Calculations on Si substituting for Nb (next to 5 Au and 9 Nb) in Nb3Au2 in I4/mmm (3.7% Si) with vdW-DF-cx yield a N(E) within ~0.4 eV of EF of 0.657 states/eV per atom.
With r²SCAN+SOC, we obtain for Ca_Pd⁰ in CaPd₄Au₈ in C2/m (supercell size: 26 atoms) a N(E) within ~0.4 eV of EF of 0.360 states/eV per atom.
With r²SCAN+SOC, we obtain for Ti_Ta (site 1 of 2) in Ta₃AlB₈ in P6/mmm (site fraction 1/12) a N(E) within ~0.4 eV of EF of 0.237 states/eV per atom.
With PBEsol, we obtain for Ca_Mg (site 3 of 3) in Mg₅Pd₄Sn in P4/mmm (site fraction 1/20) a N(E) within ~0.4 eV of EF of 0.316 states/eV per atom.
Calculations on ScPtGa in Pnma with MVS yield a N(E) within ~0.4 eV of EF of 0.450 states/eV per atom.
Calculations on In_Zn in Ag₅ZnSb in P4/mmm (25% In doping) with LDA (remark: doubtful) yield a N(E) within ~0.4 eV of EF of 0.327 states/eV per atom.
With r2SCAN, we obtain for V_Cu⁰ (site 2 of 2) in LaPd₆Cu₆ in C2/m (supercell size: 26 atoms) a N(E) within ~0.4 eV of EF of 0.311 states/eV per atom.
Calculations on V_Al⁰ in Zr₅AlSb₃ in P6₃/mcm (supercell size: 36 atoms) with PBEsol yield a N(E) within ~0.4 eV of EF of 0.561 states/eV per atom.
With WC, we obtain for K_Sr (11-fold site) in Sr₃Sn₄Sb in I4/mcm (site fraction 1/12) a N(E) within ~0.4 eV of EF of 0.513 states/eV per atom.
Calculations on Ti₂IrRhCo₂Al₂ in P4̄m2 with HSE03 yield a N(E) within ~0.4 eV of EF of 0.243 states/eV per atom, a DOS spin polarization near EF of 98.07 % and a maximum atom-resolved spin moment of 1.595 μB.
With vdW-DF2, we obtain for Ga₈P₄AsNSb₂ in Cm a N(E) within ~0.4 eV of EF of 0.101 states/eV per atom.
With PBEsol, we obtain for Mn substituting for V (6-fold site) in Ta4V9 in R-3m (1 in 36) a N(E) within ~0.4 eV of EF of 1.112 states/eV per atom.
With PBEsol, we obtain for ordered Ta₀.₃₇₅Nb₀.₆₂₅ in P4/mmm a N(E) within ~0.4 eV of EF of 1.380 states/eV per atom.
With LDA, we obtain for ScNi₂P₂ in I4/mmm a N(E) within ~0.4 eV of EF of 0.350 states/eV per atom.
Calculations on Zn substituting for Rh in Rh in Fm-3m (1 in 27) with r2SCAN yield a N(E) within ~0.4 eV of EF of 1.361 states/eV per atom.
Calculations on MgLa₂MoO₆ in C2/m with BEEF-vdW yield a N(E) within ~0.4 eV of EF of 0.307 states/eV per atom, a DOS spin polarization near EF of 98.71 % and a maximum atom-resolved spin moment of 1.520 μB.
Calculations on V2W4CN5 in P3m1 with r²SCAN+SOC yield a N(E) within ~0.4 eV of EF of 0.353 states/eV per atom.
With PBEsol, we obtain for Ca₃Rh₈In in Cm a N(E) within ~0.4 eV of EF of 1.046 states/eV per atom.
Calculations on V substituting for Ta in TaWMo3 in I4mm (11.1% V) with r2SCAN yield a N(E) within ~0.4 eV of EF of 0.416 states/eV per atom.
With PBEsol, we obtain for Sc₂Hf₂Pd₉Pt₃ in I4/mmm a N(E) within ~0.4 eV of EF of 0.488 states/eV per atom and an E_mix (ref. ScHfPt₆ and ScHfPd₆, both P4/mmm) of -6.228 meV atom⁻¹.
With r²SCAN+SOC, we obtain for Ge_Al (next to 2 Al) in Y₃CuAl₃ in P1̄ (site fraction 1/12) a N(E) within ~0.4 eV of EF of 0.701 states/eV per atom.
Calculations on Cᵢ⁰ in Zr₄FeGa in P4/mcc (supercell size: 24 atoms) with HSE06 yield a N(E) within ~0.4 eV of EF of 0.784 states/eV per atom.
With PBEsol, we obtain for V_As⁰ (next to 4 As, 4 Nb and 1 Ti) in TiNbSi₂As₂ in P4mm (supercell size: 24 atoms) a N(E) within ~0.4 eV of EF of 0.408 states/eV per atom.
Calculations on W substituting for Al (next to 8 Al and 4 Ti) in TiAl2 in I41/amd (1 in 16) with HSE06 yield a N(E) within ~0.4 eV of EF of 0.357 states/eV per atom.